First-principles data

DFT (r2SCAN) predicts that CaMg8Ir4 [#139] has an imaginary part of the interband dielectric function at 3 eV of 7.8 and an imaginary part of the interband dielectric function at 5 eV of 5.7. DFT (r2SCAN) gives Ca2Rh5AlP2 [#127] an abs(CQ) for Al of 2.76 MHz, a highest NQR transition frequency for Al of 0.827 MHz, an electric field gradient (EFG) Vzz at phosphorus nuclei of -1.01 ×10²¹ V/m² and an asymmetry parameter of the electric field gradient at P of 0.14. DFT (r2SCAN) gives Na4In3RuO8 [R-3m] an atomic volume of 12.0 Å³ per atom. r²SCAN shifted to the HSE06 gap predicts that Na4Y3ScO8 [R-3m] has an index of refraction at 589 nm for light polarized perpendicular to the c-axis of 1.87 and a refractive index at 589 nm for light polarized along c of 1.77. DFT (r2SCAN) gives La2Pd3ZnGe4 [P-4m2] a per-atom electron population of the occupied La(5d) states of 2.2, an occupied La 5d band centre relative to EF of -2.54 eV, a per-atom electron population of the occupied La(4f) states of 0.2, an occupied La 4f band centre relative to EF of -1.79 eV, a per-atom electron population of the occupied Pd(4d) states of 9.2 and an occupied Pd 4d band centre relative to EF of -3.66 eV. DFT (r2SCAN) gives Lu4Hf3O12 [#2] an effective hole mass 23° away from the [11−1] direction of 9.1 m₀, an effective hole mass 17° away from the [101] direction of 14 m₀ and a mh* (20° from b) of 16 m₀. DFT (r2SCAN) predicts that CuAu8Sn2 [Immm] has a bare Drude plasma energy of 6.05 eV, a lowest bare plasma energy over all polarisations of 4.95 eV, a −ε′/ε″ (633 nm) of 0.99, a total solar absorptance of an opaque surface of 25 %, a light transmittance τv of a 10 nm layer of 26 % and a hyperbolic bandwidth of 0.00 eV. r²SCAN+U gives PbUNbO6 [#163] an electron effective mass m* of 8.90 m₀.